Computed values

Q: What does DFT-r2SCAN give for WMn2 intermetallic [No. 194]?
A: The formation energy is 0.10 eV/atom.

Task: estimate the DFT-r2SCAN result for TiCo4Al3 intermetallic [No. 139].
Answer: elastic constant (C11) 355 GPa, elastic constant (C12) 63.1 GPa, elastic constant (C13) 101 GPa, elastic constant (C33) 343 GPa, elastic constant (C44) 138 GPa and elastic constant (C66) 86.4 GPa

Q: What does r²SCAN+rVV10 give for C9H20Cl2O4Ti [No. 2]?
A: The mean Bader basin volume (Ti) is 7.5 Å³, the mean Bader basin volume (H) is 6.4 Å³, the mean Bader basin volume (C) is 8.0 Å³, the mean Bader basin volume (O) is 12.9 Å³ and the mean Bader basin volume (Cl) is 31.9 Å³.

Q: What does DFT-r2SCAN give for Mg6IrGa2 intermetallic [No. 189]?
A: The plasma frequency is 4.91 eV, the rms Fermi velocity is 8.15 ×10⁵ m/s, the resistivity times mean free path is 17.5 ×10⁻¹⁶ Ω m², the lowest plasma frequency is 4.60 eV, the highest plasma frequency is 5.49 eV and the resistivity times mean free path along best axis is 15.1 ×10⁻¹⁶ Ω m².

Task: estimate the DFT-r2SCAN result for RhGa [P213].
Answer: mean Bader charge (Rh) -0.59 e and mean Bader charge (Ga) 0.59 e

Task: estimate the r²SCAN+U result for chromium vanadate [No. 74].
Answer: electrons per atom (filled shells, Cr 3d) 4.0, band centre from the valence band top (filled shells, Cr 3d) -2.40 eV, electrons per atom (filled shells, V 3d) 2.9, band centre from the valence band top (filled shells, V 3d) -4.59 eV, electrons per atom (filled shells, O 2p) 4.8 and band centre from the valence band top (filled shells, O 2p) -3.69 eV

Q: What does DFT-r2SCAN give for CrRh2Au intermetallic [No. 123]?
A: The electrons per atom (filled shells, Cr 3d) is 4.9, the band centre from the Fermi level (filled shells, Cr 3d) is -2.12 eV, the electrons per atom (filled shells, Rh 4d) is 8.3, the band centre from the Fermi level (filled shells, Rh 4d) is -2.44 eV, the electrons per atom (filled shells, Au 5d) is 9.6 and the band centre from the Fermi level (filled shells, Au 5d) is -4.61 eV.

Task: estimate the r²SCAN+rVV10 result for manganese gallium aluminum selenide (MnGaAlSe4) [No. 82].
Answer: shear modulus 21.5 GPa, Young's modulus 55.0 GPa, Poisson ratio 0.28, density 4.49 g/cm³, hydrostatic bulk modulus 41.0 GPa and universal anisotropy index 1.1